First-principles data

RPBE ΔSCF on r2SCAN+rVV10 geometries gives a C atom (in CO; bonded to O, and to 3 Cu of the surface) of the adsorbed product of the step Ni(CO)4 → Ni(CO)3* + CO* on Cu(111) (clean surface) (surface concentration Γ = 1.14 nm⁻²) (remark: not checked against measurements; the product may have lower forms) a C 1s BE shift (adsorbate-free surface WF added, ref. C bound to O and Ni in Ni(CO)₄ gas) of -3.54 eV.

DFT-r2SCAN predicts that antipolar o-Hf₀.₅Zr₀.₅O₂ (Pbca) with 6.25% Na cation substitution compensated by 4.69% vacancies on the O sublattice (stress-free, Hf₁₅Zr₁₅Na₂O₆₁ SQS supercell, one configuration) (remark: not checked against measurements) has a pseudocubic short-axis length of 5.025 Å, an intermediate pseudo-cubic cell parameter of 5.128 Å and a max(apc, bpc, cpc) of 5.241 Å.

DFT-HSE06 gives a Si dangling bond (backed by two Si and one O) with added SH near the interface of SiO2 on Si0.75Ge0.25(001) strained to Si (0.8 Å from interface 2 on the Si₀.₇₅Ge₀.₂₅ side) (remark: one site in one model; the site was built around H, so may be tight; a lower structure may be missing; not checked against measurements) a binding energy (positive if bound) relative to a free SH radical, charge 0 before and after of 1.40 eV, an Eb(SH) relative to the isolated SH radical, Eb > 0 if bound, EF = EV of Si₀.₇₅Ge₀.₂₅ of 1.08 eV, a SH-radical binding energy, positive if bound, Fermi level at the gap center of Si₀.₇₅Ge₀.₂₅ of 1.40 eV and an energy released on binding a free SH radical, EF at the CBM of Si₀.₇₅Ge₀.₂₅ of 1.40 eV.

LAK on r2SCAN geometries predicts that an O atom (bonded to 1 Ga and 3 Zn; 3.08 Å from the defect) at an O vacancy holding two H (charge 0; as two H on metals; the missing O was bonded to 4 Zn; nearest metals Zn at 1.6 Å, Zn at 1.8 Å, Zn at 2.3 Å, Zn at 2.6 Å and Zn at 3.4 Å) in amorphous GaZnO_x (Ga/Zn = 1/2) (remark: such values missed their lab check; a learned potential made the glass) has an oxygen-17 quadrupolar coupling C_Q of -1.98 MHz.

r2SCAN+rVV10 gives the Ag monomer at an A step (square microfacet) on Au(111) (remark: this method missed its lab check on metal adatoms) an E_ads(step foot) relative to the gas-phase atom (negative = exothermic) of -3.164 eV.

transition-state theory on HSE06-D3(BJ)//r2SCAN+rVV10 with a CCSD(T) cluster correction predicts that the reaction O-H* + BH3 → O-BH2* + H2 (first ligand exchange) on α-cristobalite SiO2(101) with 4.9 single silanols per nm² (1.63 nm² cell) (remark: r2SCAN+rVV10 missed its lab check on barriers) has a log10(kf/s⁻¹) at 300 °C starting from the adsorbed pre-reaction complex of 3.2 and a log10(kf/s⁻¹) at 400 °C starting from the adsorbed pre-reaction complex of 4.4.

rev-vdW-DF2 gives WSe₂ (tungsten diselenide) (space group P6₃/mmc) (2H phase, stretched in the [0001] direction, transverse and shear stresses relaxed) a true tensile stress at 11.9% strain of 1.53 GPa, a true tensile stress at 12.5% strain of 1.51 GPa, a true tensile stress at 12.8% strain of 1.48 GPa, a true tensile stress at 13.1% strain of 1.46 GPa, a true tensile stress at 13.8% strain of 1.43 GPa and a true tensile stress at 15% strain of 1.42 GPa.

RPBE//rev-vdW-DF2 gives the reaction Ru(Me-amd)2(CO)2* → Ru(Me-amd)(CO)2* + Me-amd* on Al-terminated RuAl(100) precovered with 13.6 H per nm² (1.61 nm² cell, Me-amd: N,N'-dimethylacetamidinate) (remark: the barrier may be far too high, as the path may not begin at the reactant's lowest pose; any barrier to entering the layer is left out; DFT didn't follow the whole path) an Ea,app (from the gas-phase reactant) of 0.07 eV.

LAK with a full core hole on r2SCAN geometries predicts that an O atom (neighbours In at 2.06 Å (which has 4 O), In at 2.16 Å (5 O), Zn at 2.16 Å (4 O), In at 2.34 Å (6 O); 2.42 Å from the defect) at an O vacancy (charge +2; the missing O was bonded to 2 In and 2 Zn; nearest metals Zn at 1.9 Å, Zn at 2.3 Å, In at 2.3 Å, In at 3.0 Å and Zn at 3.3 Å) in low-density non-crystalline InGaZnO₄ (mass density 4.75 g/cm³) (remark: such values missed their lab check; a learned potential made the glass; the structure isn't a minimum in HSE06; includes a lasting rearrangement of the glass) has a defect-induced shift of the same atom's O K-edge onset of -0.40 eV and an O K-edge XAS spectral centroid relative to that of the same atom in the absence of the defect of -0.39 eV.

PBE0-D3(BJ)//ωB97X-D3(BJ) predicts that the gas-phase ion-pair formation e⁻ + CrO2(OH)(OtBu) → CrO2(OtBu)⁺ + OH⁻ + e⁻ (remark: not checked against measurements) has a minimum energy thermochemically required for the reaction at 0 K of 11.20 eV.

PBE0-D3(BJ)//ωB97X-D3(BJ) gives the reactant complex of the gas-phase protolysis TaH3Cp2 + HBr → TaH3CpBr + CpH (singlet) (remark: not checked against measurements) a H − H(separated reactants) at 298 K of -37.6 kJ mol⁻¹.

r2SCAN+rVV10//rev-vdW-DF2 gives the reaction Ru(CH3)Cp(CO)2* → Ru(cyclo[CCHCHCHCH])(CH3)(CO)2* + H* on Ru(0001) precovered with 10.1 O per nm² (simulation cell of 1.59 nm² in the surface plane) (remark: the same calculation in rev-vdW-DF2 missed its lab check on clean surfaces' barriers) an activation barrier relative to the adsorbed reactant of 1.67 eV.